First-principles data

According to rev-vdW-DF2//r2SCAN+rVV10, the reaction Cl* + H* → HCl(g) (recombinative desorption) at two bonded surface atoms (Al-Cl and N-H) on otherwise clean AlN(101̄0) surface (1.23 nm² cell) (remark: r2SCAN+rVV10 missed its lab check on barriers; no saddle was found) has an E_a of 3.25 eV.
According to r2SCAN meta-GGA, the O atom (of those within 4 Å) whose 1s level changes most at an O vacancy (charge +2) in amorphous In-Ga-Zn oxide (In:Ga:Zn = 10:1:1) (remark: such values missed their lab check; a learned potential made the glass; some sites aren't minima in HSE06; some sites include a lasting rearrangement of the glass) has a mean absolute nuclear quadrupole coupling constant C_Q of oxygen-17 across 16 sites of 3.14 MHz, a minimum magnitude of the ¹⁷O quadrupolar coupling constant C_Q over 16 sites of 1.39 MHz, a maximum absolute nuclear quadrupole coupling constant C_Q of oxygen-17 among 16 sites of 5.70 MHz, a ¹⁷O C_Q magnitude std. dev. (1σ, 16 sites) of 1.11 MHz, a mean abs(C_Q) of ¹⁷O bonded to 3 In and 1 Zn (3 sites) of 2.86 MHz and a size of the quadrupole coupling C_Q of ¹⁷O (mean over the 6 sites where it's bonded to 4 In) of 2.54 MHz.
According to rev-vdW-DF2, the surface reaction SiH₃Cl* → SiH₃* + Cl* on the Si-terminated PtSi(011) surface (axes b < a < c) has a d(Si–Cl) at the transition state for the bond being cleaved of 2.40 Å, a modulus of the imaginary harmonic frequency of the transition structure on a rigid slab of 199 cm-1, a transition-state net Bader charge of the adsorbate of -0.14 e and a zero-point energy correction to the forward activation energy of -0.05 eV.
At the r2SCAN meta-GGA level, the intrinsic Frank partial in cubic GaAs (F4̄3m) (Burgers vector 1/3⟨111⟩, line along ⟨110⟩, fault plane (111), core structure: 5/7 ring, with every atom fourfold, dipole array with cores 17 Å apart) (remark: not checked against measurements) shows a Kb²/4π of 0.342 eV/Å and an excess volume per unit length, mean of the As and Ga cores of 1.9 Å³/Å.
According to rev-vdW-DF2, rhombohedral VF₃ (R3̄c) (remark: open d shells are described poorly without a U) has a minimum F-F distance of 2.727 Å and a d_min(F-V) of 1.937 Å.
According to PBEsol + a Boltzmann size-effect model, CrB-type VB (Cmcm) (averaged over orientations, single crystal with fully diffuse surfaces) (remark: not checked against measurements; its bulk resistivity comes from a calculation that missed its lab check) has a ρ(295 K) of a square wire, w = h = 5 nm of 35.3 uOhm cm, a ρ(295 K) of a square wire, w = h = 10 nm of 22.2 uOhm cm, a ρ(295 K) of a square wire, w = h = 20 nm of 15.5 uOhm cm and a ρ(295 K) of a square wire, w = h = 50 nm of 11.5 uOhm cm.
According to PBEsol on r2SCAN geometries, Li migration by the interstitial mechanism in MoSi2 (I4/mmm) (remark: not checked against measurements) has a migration barrier within the (001) plane of 1.98 eV and a migration barrier in all three dimensions of 2.94 eV.
According to transition-state theory on optB88-vdW//r2SCAN+rVV10, the reaction O-H* + Ru(EtCp)2 → O-Ru(EtCp)* + EtCpH (Ru(EtCp)2 = bis(ethylcyclopentadienyl)ruthenium) at a full inhibitor layer of (dimethylamino)trimethylsilane (bound by SiMe3(NMe2) + H* → SiC3H9* + C2H7N; 2.0 per nm²) on beta-Si₃N₄ (0001) with 6.0 OH and 6.0 NH groups per nm² (1.50 nm² cell, gas at 10 Pa) (remark: not checked against measurements; an unconfirmed saddle; the slab has a lower form; with estimated vibrations) has a log10(r_net / s⁻¹) per site at 150 °C, competing reactions neglected of -31.0, a log10(r_net / s⁻¹) per site at 250 °C, competing reactions neglected of -25.3 and a log10(r_net / s⁻¹) per site at 350 °C, competing reactions neglected of -21.4.
At the HSE06 on r2SCAN geometries level, an In atom (bonded to 6 O at 2.12 to 2.28 Å) in amorphous InGaZnO₄ (defect-free, quenched sample 5) (remark: such values missed their lab check, which had only other elements; a learned potential made the glass) shows a nuclear quadrupole interaction constant C_Q(¹¹⁵In) of 153 MHz.
At the rev-vdW-DF2 level, the reaction CCHCHCHC* → CHCHCHC* + C* on Al-terminated θ-CuAl2(001) (remark: this method missed its lab check) shows a forward activation barrier from the adsorbed reactant of 1.35 eV.
At the rev-vdW-DF2 on r2SCAN+rVV10 geometries level, one H2 molecule in a-Al₃O₃N (remark: not checked against measurements; a learned potential made the glass; for the intact gas, which may also react with the glass) shows a median permeation activation energy E_P (5 cells, maximum along the most favorable pathway through the glass, measured from the free gas) of 2.20 eV and an overall diffusion barrier along the optimal minimum-energy path (MEP) through the glass, referenced to the lowest-energy site (5-cell median) of 1.83 eV.
According to r2SCAN on HSE06 geometries, a F–H defect pair (F_O–Hᵢ) in monoclinic HfO₂ (charge -1, spin 1/2, on the O site with 3 Hf at a mean 2.08 Å, about C1 symmetry, nucleus: H with 2 Hf at 2.00 to 2.05 Å, 1 F at 2.14 Å and 3 O at 2.20 to 2.25 Å, part of the defect, 3.11 Å from the atom with the most spin) (remark: this charge is never the stable one) has an isotropic ¹H HFCC a_iso of -0.35 MHz, a ¹H anisotropic hyperfine constant b (A∥ = a + 2b) of 0.88 MHz and a spin density integrated over the atom's Voronoi cell of 0.001 electrons.